r2SCAN+rVV10 predicts that monoclinic AlGaS₃ (space group P2₁/m) has a computed band gap of 2.03 eV.